DFT results

r2SCAN meta-GGA run on cubic Laves phase Cr₂Ti, Sb incorporated on the Cr sublattice, substituted fraction x = 1/16 finished: lattice constant a = 6.893 Å, avg. dopant–NN distance (6 neighbors) = 2.574 Å, relative change in volume per atom = 3.049 %
r2SCAN meta-GGA run on Cs2CuAuCl6 (I4/mmm), Se substituting for Cl (next to 1 Au), 1 in 18 finished: lattice constant a = 7.268 Å, unit-cell parameter c = 10.85 Å, average distance from the dopant atom to the nearest neighboring atom = 2.476 Å, relative change in volume per atom = 1.106 %
r2SCAN meta-GGA run on C₄Hf₂SiZr (P3m1), B incorporated on the Si sublattice, substituted fraction x = 1/4 finished: lattice constant a = 3.603 Å, unit-cell parameter c = 10.48 Å, average distance from the dopant atom to the nearest neighboring atom = 1.562 Å, relative change in volume per atom = 1.739 %
r2SCAN meta-GGA run on HfCu2 (P6/mmm), Au substituting for Cu, 1 in 24 finished: lattice constant a = 4.254 Å, unit-cell parameter c = 2.860 Å, avg. dopant–NN distance (3 neighbors) = 2.539 Å, relative change in volume per atom = 1.124 %
r2SCAN meta-GGA run on B₂Cu₂O₆Sr (I4/mcm), Fe incorporated on the Cu sublattice, substituted fraction x = 1/8 (remark: not the ground state) finished: lattice constant a = 9.011 Å, unit-cell parameter c = 6.676 Å, avg. dopant–NN distance (4 neighbors) = 1.898 Å, relative change in volume per atom = 0.279 %
r2SCAN meta-GGA run on As₃Sc₄Se (Cmmm), I incorporated on the Se sublattice, substituted fraction x = 1/4 finished: lattice constant a = 7.792 Å, unit cell dimension b = 11.01 Å, unit-cell parameter c = 3.884 Å, avg. dopant–NN distance (6 neighbors) = 2.953 Å, relative change in volume per atom = 1.743 %
r2SCAN meta-GGA run on Ga₂NP (R3m), Si incorporated on the Ga sublattice (next to 4 N), substituted fraction x = 1/16 finished: lattice constant a = 3.545 Å, unit-cell parameter c = 34.52 Å, avg. dopant–NN distance (4 neighbors) = 1.845 Å, relative change in volume per atom = 0.280 %
r2SCAN meta-GGA run on Ag₂HgS₃SeSi (Cm), In incorporated on the Si sublattice, substituted fraction x = 1/4 finished: lattice constant a = 8.132 Å, unit cell dimension b = 7.912 Å, unit-cell parameter c = 7.134 Å, avg. dopant–NN distance (4 neighbors) = 2.493 Å, relative change in volume per atom = 2.271 %
r2SCAN+rVV10 run on CoSe (P-3m1), Te substituting for Se, 1 in 18 finished: lattice constant a = 3.695 Å, unit-cell parameter c = 6.179 Å, avg. dopant–NN distance (4 neighbors) = 2.444 Å, relative change in volume per atom = 1.304 %
r2SCAN meta-GGA run on Ge₂W (I4/mmm), Ti incorporated on the W sublattice, substituted fraction x = 1/9 finished: lattice constant a = 3.325 Å, unit-cell parameter c = 8.210 Å, avg. dopant–NN distance (10 neighbors) = 2.721 Å, relative change in volume per atom = 0.420 %
r2SCAN meta-GGA run on AuMgSc₂ (P4/mmm), Ag incorporated on the Mg sublattice, 25% Ag doping finished: lattice constant a = 4.807 Å, unit-cell parameter c = 3.501 Å, avg. dopant–NN distance (14 neighbors) = 3.200 Å, relative change in volume per atom = -0.630 %
r2SCAN meta-GGA run on GaPtV (I4mm) finished: lattice constant a = 2.772 Å, unit-cell parameter c = 11.04 Å